First-principles data

compound; space group; case; theory; result
Ti2Pt3S5Se5; Cm; sheet, 2 layers; r²SCAN+D3(BJ); "mean distance to the nearest neighbour 2.416 Å; height between the outermost atoms 9.130 Å; mean spacing of the layers 5.810 Å"
Sr2CaBN3 (110); #123; 10.4 Å thick layer; HSE; "mean distance to the nearest neighbour 1.934 Å; distance between the film's outermost nuclei 8.039 Å; shortest distance between two atoms 1.344 Å"
RuWO5 (100); #51; 7.7 Å thick layer; r²SCAN; "mean distance to the nearest neighbour 1.837 Å; distance between the film's outermost nuclei 6.401 Å; shortest distance between two atoms 1.724 Å"
MgRu2Ge2 (100); #139; 8.4 Å thick layer; r²SCAN; "mean distance to the nearest neighbour 2.501 Å; distance between the film's outermost nuclei 6.645 Å; shortest distance between two atoms 2.384 Å"
Ag7Cu; P4/mmm; (110) surface, 10.1 Å film; r²SCAN; "mean distance to the nearest neighbour 2.767 Å; distance between the film's outermost nuclei 8.162 Å; shortest distance between two atoms 2.561 Å"
Y3Sb2Te; -; (10-10) film, about 11 Å thick ({211} on the underlying cubic axes), with Lu for the outermost Y; GGA-PBEsol; "mean distance to the nearest neighbour 2.946 Å; height between the outermost atoms 10.12 Å; distance from a replaced site to the nearest atom of the rest of the film 2.807 Å"
Nb4NiAs (101); #124; 5.8 Å thick layer; r²SCAN; "mean distance to the nearest neighbour 2.541 Å; distance between the film's outermost nuclei 4.769 Å; shortest distance between two atoms 2.381 Å"
SrYGa4 (100); #119; 6.3 Å thick layer; r²SCAN; "mean distance to the nearest neighbour 2.712 Å; distance between the film's outermost nuclei 4.755 Å; shortest distance between two atoms 2.459 Å"
ordered Hg0.5Zn0.5Se (100); #33; 10.7 Å thick layer; HSE; "mean distance to the nearest neighbour 2.470 Å; distance between the film's outermost nuclei 8.996 Å; shortest distance between two atoms 2.354 Å"
PtSeTe (11-20); #156; 9.9 Å thick layer; GGA-PBEsol; "mean distance to the nearest neighbour 2.497 Å; distance between the film's outermost nuclei 7.515 Å; shortest distance between two atoms 2.430 Å"
La2Co2Ge2N (010); #12; 9.8 Å thick layer; r²SCAN; "mean distance to the nearest neighbour 2.146 Å; distance between the film's outermost nuclei 8.075 Å; shortest distance between two atoms 1.706 Å"
LaNi4In6 (001); #121; 14.2 Å thick layer; r²SCAN; "mean distance to the nearest neighbour 2.600 Å; distance between the film's outermost nuclei 13.39 Å; shortest distance between two atoms 2.485 Å"